According to r2SCAN, HfLi2Au2Hg in Cm has a volume of 17.9 Å³/atom.
At the PBEsol level, NbFe2Pt in #123 shows a net magnetic moment of 0.68 μB/atom.
According to PBEsol, TaTi in P-6m2 (1 + 1 superlattice) has a volume of 17.4 Å³/atom.
According to PBEsol, TiPtCuAu in #119 has a net magnetic moment of 0.08 μB/atom.
At the TPSS level, MgTaPtAu in P4/mmm (2 + 2 superlattice) shows a volume of 16.7 Å³/atom.
According to r2SCAN, ZnSnGePBi in P1 has a volume of 25.0 Å³/atom.
At the PBEsol level, LaAgO3 in #40 shows a theoretical band gap of 1.28 eV.
According to MACE-MPA-0 (machine-learned potential), MnCdSe2 in #187 ((2+2) SL) (remark: not the ground state) has a shear modulus (Hill average) of 15.13 GPa, a Young's modulus (Hill average) of 41.92 GPa, a Poisson's ratio (Hill average) of 0.386, a longitudinal speed of sound in a polycrystal of 3.657 km/s, a transverse speed of sound in a polycrystal of 1.577 km/s and an elastic Debye temperature of 188.7 K.